Calculated properties

## trigonal ordered Hg0.5Zn0.5Te (space group P3m1, No. 156)
DFT (PBEsol) results
lowest Γ-point phonon frequency excluding acoustic modes (imaginary reported as negative): 23.15 cm^-1

## tetragonal ordered ZnSe0.5Te0.5 (space group P-4m2, No. 115)
MACE-MPA-0+D3(BJ) (machine-learned potential) results
lowest Γ-point phonon frequency excluding acoustic modes (imaginary reported as negative): 48.57 cm^-1

## Si5C4Ge (space group I-4), +1% biaxial strain in the (001) plane, other dimensions held
PET-OMAD-S+D3(BJ) (machine-learned potential) results
lowest Γ-point phonon frequency excluding acoustic modes (imaginary reported as negative): 225.6 cm^-1

## D022 titanium trialuminide, at 6 GPa
EAM (force field) results
remark: doubtful: it relaxed to a cell whose proportions differ from the given one's by over 8%
lowest Γ-point phonon frequency excluding acoustic modes (imaginary reported as negative): 241.3 cm^-1

## tetragonal ordered Ba0.5Sr0.5PbO3 (space group P4/mmm, No. 123)
MACE-MPA-0 (machine-learned potential) results
lowest Γ-point phonon frequency excluding acoustic modes (imaginary reported as negative): -83.19 cm^-1

## monoclinic ordered Zr0.5Hf0.5O2 (space group P2/c, No. 13)
DFT (PBE) results
lowest Γ-point phonon frequency excluding acoustic modes (imaginary reported as negative): 111.0 cm^-1

## CeBC (space group I4mm)
PET-OMat-S (machine-learned potential) results
lowest Γ-point phonon frequency excluding acoustic modes (imaginary reported as negative): 218.7 cm^-1

## Sr2SnMnO6 (space group P4/mmm)
PET-OMat-S (machine-learned potential) results
remark: not the ground state
lowest Γ-point phonon frequency excluding acoustic modes (imaginary reported as negative): 87.05 cm^-1

## orthorhombic PdAuSn8 (space group C222, No. 21)
SevenNet-0 (machine-learned potential) results
lowest Γ-point phonon frequency excluding acoustic modes (imaginary reported as negative): 18.82 cm^-1

## InGaAs2 (space group P3m1), -3% biaxial strain in the (10-10) plane
PBEsol+D3(BJ) results
lowest Γ-point phonon frequency excluding acoustic modes (imaginary reported as negative): 29.26 cm^-1

## rock-salt LaAs (space group Fm-3m), +1% uniaxial strain along [111], other dimensions held
DFT (PBEsol) results
lowest Γ-point phonon frequency excluding acoustic modes (imaginary reported as negative): 126.0 cm^-1

## hexagonal La2SSe2 (space group P-6m2, No. 187)
PET-MAD-S 1.6+D3(BJ) (machine-learned potential) results
lowest Γ-point phonon frequency excluding acoustic modes (imaginary reported as negative): -70.41 cm^-1

## InAlPAs (space group P3m1), +4.5% uniaxial strain along [11-20], other dimensions held
DFT (PBE) results
lowest Γ-point phonon frequency excluding acoustic modes (imaginary reported as negative): 69.59 cm^-1

## orthorhombic ordered Cd0.2Hg0.8S0.2Te0.8 (space group Imm2, No. 44)
Stillinger-Weber (force field) results
lowest Γ-point phonon frequency excluding acoustic modes (imaginary reported as negative): 35.02 cm^-1

## tetragonal ordered Na0.5Li0.5Br (space group P4/mmm, No. 123), on the lattice of NaLiCl2
DFT (PBEsol) results
lowest Γ-point phonon frequency excluding acoustic modes (imaginary reported as negative): 59.70 cm^-1

## trigonal ordered In0.5Ga0.5Sb (space group P3m1, No. 156)
PW91 results
lowest Γ-point phonon frequency excluding acoustic modes (imaginary reported as negative): 33.00 cm^-1

## hexagonal GeZrN2 (space group P-6m2, No. 187)
DFT (PBEsol) results
lowest Γ-point phonon frequency excluding acoustic modes (imaginary reported as negative): -266.8 cm^-1

## α-disodium disulfide (space group P-62m, No. 189), at 1 GPa
PET-OMAD-S (machine-learned potential) results
lowest Γ-point phonon frequency excluding acoustic modes (imaginary reported as negative): 53.01 cm^-1

## orthorhombic ordered AgGaTe0.5Se1.5 (space group Fmm2, No. 42)
MACE-MPA-0 (machine-learned potential) results
lowest Γ-point phonon frequency excluding acoustic modes (imaginary reported as negative): 38.60 cm^-1

## trigonal Sn3STe2 (space group P-3m1, No. 164), -2% uniaxial strain along [0001]
DFT (PBE) results
lowest Γ-point phonon frequency excluding acoustic modes (imaginary reported as negative): -66.81 cm^-1

## 9R Li (space group R-3m)
DFT (PBEsol) results
remark: doubtful
lowest Γ-point phonon frequency excluding acoustic modes (imaginary reported as negative): 91.26 cm^-1

## α-quartz silicon(IV) oxide, +2.25% biaxial strain in the (0001) plane
DFT-LDA results
lowest Γ-point phonon frequency excluding acoustic modes (imaginary reported as negative): 123.4 cm^-1

## trigonal ordered Cd0.5Zn0.5Se0.5Te0.5 (space group P3m1, No. 156)
DFT (PBE) results
lowest Γ-point phonon frequency excluding acoustic modes (imaginary reported as negative): 31.23 cm^-1

## hexagonal TaScS2 (space group P-6m2, No. 187)
DFT (PBEsol) results
lowest Γ-point phonon frequency excluding acoustic modes (imaginary reported as negative): -70.04 cm^-1